interstitial hydrogen in amorphous indium tin zinc oxide (In:Sn:Zn = 4:1:1), sample #1 (150 atoms), Fermi level at the CBM, relative to ½H₂
functional: HISS
remark: a learned potential made the glass; not checked against measurements
lowest defect formation energy over all sites, charge state +1: -1.09 eV
defect formation energy at the lowest-energy site (q = -1, only the hydride counted for q = -1): 0.53 eV

interstitial H in non-crystalline SnO₂, sample #2 (156 atoms), Fermi level at the CBM, relative to ½H₂
functional: HSE
remark: a learned potential made the glass; not checked against measurements; includes a lasting rearrangement of the glass
formation energy at the energetically preferred site for a hydroxyl beside a pair of trapped electrons, net charge -1: -0.74 eV

H interstitial in an amorphous In-Ge mixed oxide (In:Ge = 5:1 by moles of metal), sample #5 (155 atoms), Fermi level at the CBM, relative to ½H₂
functional: HISS
remark: a learned potential made the glass; not checked against measurements
lowest defect formation energy over all sites, charge state +1: -1.16 eV
defect formation energy at the lowest-energy site (q = -1, only the hydride counted for q = -1): 0.27 eV

interstitial H in amorphous Ga2O3, 180-atom sample no. 6, Fermi level at the conduction band minimum, against ½H2
functional: HSE06 (relaxed in HSE06)
remark: a learned potential made the glass; not checked against measurements; includes a lasting rearrangement of the glass
formation energy at the energetically preferred site for a hydroxyl beside a pair of trapped electrons, net charge -1: -0.19 eV